Calculated properties

| crystal | system | method | remark | binding energy of the Ir 4f7/2 photoemission line (zero at the Fermi level, calibrated using one measured line) [eV] | Ir 4f7/2 CLS relative to the substrate component [eV] |
|---|---|---|---|---|---|
| bare (111)-oriented iridium surface | surface Ir atom (bonded to H and 9 Ir, and to N of the adsorbate; 0.3 Å above the adsorbate-free surface's top heavy atom) beside the adsorbed product of the step NH2* → NH* + H* (earlier: NH2 is adsorbed alone), adsorbed at an areal density of 0.98/nm² | RPBE ΔSCF on r2SCAN+rVV10 geometries | the product may have lower forms | 60.86 | 0.05 |